| Crystal | Symmetry | Theory | Result |
|---|---|---|---|
| RbEr(SeO3)Cl2 | P21/c | r²SCAN | electron effective mass m* 5.60 m_0 |
| cubic double perovskite Sr2ScTaO6 | - | r²SCAN | electron DOS effective mass 1.9 m_0; effective DOS N_c (T = 300 K) 6.3e+19 cm^-3; E_CB2 − E_CB1 0.00 eV; effective mass of holes 2.0 m_0; m*_DOS,h 5.8 m_0; effective density of states in the valence band at room temperature 3.5e+20 cm^-3 |
| Sc2RuGa8 | P4/mmm | r²SCAN | bulk modulus B_0 95 GPa |
| Ta6CrRh | I4/mmm | r²SCAN | real relative permittivity (n² − k²) at 633 nm -6.7; imaginary relative permittivity (2nk) at 633 nm 25 |